crystal & space group & theory & result \\
\hline
C16H14O2 & P21 & HSE06 hybrid DFT & computed E$_g$ 3.88 eV \\
Rb$_2$NaYbF$_6$ & R$\bar{3}$ & r2SCAN meta-GGA & electron DOS effective mass 27 m₀; effective DOS N$_c$ (T = 300 K) 3.6e+21 per cm³; energy separation to the next conduction band of the same spin 4.21 eV; density of states effective mass of holes 43 m₀; hole effective density of states (Nv) at 300 K 7e+21 per cm³; energy separation to the next valence band of the same spin 0.00 eV \\
La$_2$Ag$_2$Al$_3$ & C2/m & r2SCAN meta-GGA & La 5d PDOS per atom integrated over occupied states 2.3; mean energy of the filled lanthanum 5d states measured from the Fermi level -1.85 eV; La 4f PDOS per atom integrated over occupied states 0.1; mean energy of the filled lanthanum 4f states measured from the Fermi level -1.49 eV; Ag 4d PDOS per atom integrated over occupied states 9.7; mean energy of the filled silver 4d states measured from the Fermi level -5.29 eV \\
NbClF$_8$ & Pcca & r²SCAN with spin–orbit coupling & electronic band gap at the r2SCAN+SOC level 3.98 eV \\
Ta$_6$Mo & C2/m & r2SCAN meta-GGA & Ta 5d PDOS per atom integrated over occupied states 4.0; mean energy of the filled tantalum 5d states measured from the Fermi level -1.83 eV; Mo 4d PDOS per atom integrated over occupied states 5.4; mean energy of the filled molybdenum 4d states measured from the Fermi level -1.98 eV \\
CeBr$_2$Cl$_6$ & C2/c & r²SCAN+rVV10 & elastic stiffness constant C$_{11}$ 18.3 GPa; elastic stiffness constant C$_{12}$ 2.9 GPa; elastic stiffness constant C$_{13}$ 4.8 GPa; elastic stiffness constant C$_{22}$ 20.3 GPa; elastic stiffness constant C$_{23}$ 6.7 GPa; elastic stiffness constant C$_{33}$ 19.2 GPa \\
Ce3Nd5N8 & R-3m & r2SCAN meta-GGA & ħω_p 2.15 eV; square root of the mean-square Fermi velocity 2.73 ×10⁵ m/s; ρ$_{0λ}$ product 35.2 ×10⁻¹⁶ Ω m²; ħω_p,min 1.98 eV; largest principal value of ω$_p$ 2.23 eV; ρλ along the most favorable axis 32.6 ×10⁻¹⁶ Ω m² \\
Mg$_2$Hf$_3$Ag$_2$ & Cmmm & r2SCAN meta-GGA & computed E$_g$ 0.00 eV \\
Rb2TcI4Br2 & C2/m & r²SCAN+rVV10 & rubidium electric field gradient (V$_{zz}$) 0.58 ×10²¹ V/m²; electric field gradient asymmetry η at the rubidium nucleus 0.29; Rb quadrupolar coupling magnitude 1.88 MHz; position of the highest-frequency peak in the rubidium NQR spectrum 0.955 MHz; technetium electric field gradient (V$_{zz}$) -2.35 ×10²¹ V/m²; electric field gradient asymmetry η at the technetium nucleus 0.45 \\
Yb$_3$Ir$_3$Ga$_8$ & Immm & r2SCAN meta-GGA & computed E$_g$ 0.00 eV \\
CsRb2Cl3 & Immm & HSE06 hybrid DFT & computed smallest direct gap 6.27 eV; computed SOC-corrected band gap 6.21 eV \\
CrCo$_4$Ga$_3$ & P4/mmm & r2SCAN meta-GGA & mean net atomic charge of Cr from Bader analysis 0.70 e; mean net atomic charge of Co from Bader analysis -0.39 e; mean net atomic charge of Ga from Bader analysis 0.29 e \\
SrFeIrP$_2$ & I$\bar{4}$m2 & r2SCAN meta-GGA & Sr 4d projected DOS at the Fermi level (states/eV per Sr atom) 0.49; Fe 3d projected DOS at the Fermi level (states/eV per Fe atom) 1.46; Ir 5d projected DOS at the Fermi level (states/eV per Ir atom) 0.73; P 3p projected DOS at the Fermi level (states/eV per P atom) 0.34 \\
rhombohedral NaTl2CeI6 & R3, rhombohedral & r²SCAN+U & Ce-site μ$_{spin}$ magnitude (incl. SOC) 1.02 μ_B; net spin moment with SOC 0.99 μB per formula unit \\
Rh$_2$Zr$_2$O$_7$ & Fd$\bar{3}$m & r2SCAN meta-GGA & E$_g$ (r2SCAN, no SOC) 1.41 eV \\
BaAl3Ge3 & Pm-3n & r2SCAN meta-GGA & average Bader volume per Ba atom 30.7 Å3; average Bader volume per Al atom 10.4 Å3; average Bader volume per Ge atom 38.0 Å3 \\
C$_{10}$H$_{10}$CdCl$_2$N$_2$ & P2$_1$/c & r²SCAN+rVV10 & electron DOS effective mass 5.0 m₀; effective DOS N$_c$ (T = 300 K) 2.8e+20 per cm³; energy separation to the next conduction band 0.00 eV; hole effective mass 2.5 m₀; density of states effective mass of holes 5.4 m₀; hole effective density of states (Nv) at 300 K 3.2e+20 per cm³ \\
BaAl2Si2 & I4/mmm & r2SCAN meta-GGA & reflectivity at 450 nm 55 %; reflectivity at 550 nm 54 %; reflectivity at 633 nm 55 %; reflectivity at 650 nm 55 % \\
BaNiCuGa & R3m & r2SCAN meta-GGA & product of resistivity and electron mean free path along the least favourable axis 33.4 ×10⁻¹⁶ Ω m² \\
Y$_3$GaC & Pm$\bar{3}$m & r2SCAN meta-GGA & mean energy of the filled carbon 2p states measured from the Fermi level -1.96 eV \\
Y2HfFe9 & R-3m & r2SCAN meta-GGA & formation energy per atom 0.02 eV atom⁻¹ \\
Sc$_2$CrNpO$_8$ & Cmmm & r2SCAN meta-GGA & NN Cr–O separation 1.86 angstrom; NN Np–O separation 2.01 angstrom; NN Sc–O separation 2.08 angstrom \\
Ag$_5$Se$_2$F$_2$ & C2/m & r2SCAN meta-GGA & Ag 4d projected DOS at the Fermi level (states/eV per Ag atom) 0.081; Se 4p projected DOS at the Fermi level (states/eV per Se atom) 0.36; F 2p projected DOS at the Fermi level (states/eV per F atom) 0.027 \\
Y$_4$InTe$_2$ & Cmcm & r²SCAN+rVV10 & density of states at the Fermi level 0.61 per eV per atom \\
BiInO3 & C2/c & r²SCAN shifted to the HSE06 gap & static index of refraction (electronic only) 2.19; optical dielectric constant 4.78; refractive index at 589 nm 2.26; long-wavelength Δn 0.061; birefringence Δn at 589 nm 0.075; reciprocal dispersive power 23 \\
Mg2Ni12Si7 & P-6 & r2SCAN meta-GGA & mean net atomic charge of Mg from Bader analysis 1.67 e; mean net atomic charge of Ni from Bader analysis -0.42 e; mean net atomic charge of Si from Bader analysis 0.24 e \\
Ba3Ca3Mo2N8 & P212121 & r2SCAN meta-GGA & volume 18.2 A^3/atom \\
BiMnAlO$_5$ & Pbam & HSE06 hybrid DFT & computed E$_g$ 2.14 eV \\
AlNpO$_3$ & R$\bar{3}$c & r²SCAN+U & mean net atomic charge of Al from Bader analysis 2.60 e; mean net atomic charge of Np from Bader analysis 2.15 e; mean net atomic charge of O from Bader analysis -1.58 e \\
YAgCuTe$_3$ & P2$_1$/m & r²SCAN+rVV10 & Im ε$_{inter}$ at ħω = 3 eV 9.3; Im ε$_{inter}$ at ħω = 5 eV 8.3 \\
ordered Ba$_{0.5}$Sr$_{0.5}$CoO$_3$ & P$\bar{6}$m2 & r²SCAN+U shifted to the HSE06 gap & computed E$_{onset}$ − E$_g$ 0.19 eV; absorption threshold for vertical transitions at α = 10 μm⁻¹ 3.01 eV; direct absorption coefficient at 589 nm 0.00 per μm; ideal PCE at 0.5 μm absorber thickness (direct transitions only) 7.2 % \\
YMgPtAg & F-43m & r2SCAN meta-GGA & volume-normalised absorption cross-section of a small spherical particle in water over 400–700 nm 34 μm²/μm³; volume-normalised absorption cross-section of a small spherical particle in water over 700–1350 nm 3.9 μm²/μm³ \\